Simulation summary

Ti3Se3S2Te (space group Cm) by PET-OMat-S (machine-learned potential) (remark: doubtful: it includes the strain energy of another functional's geometry) -> enthalpy of mixing ΔH_mix from the P31m end members Ti3S5Te and Ti3Se5Te -4.233 meV per atom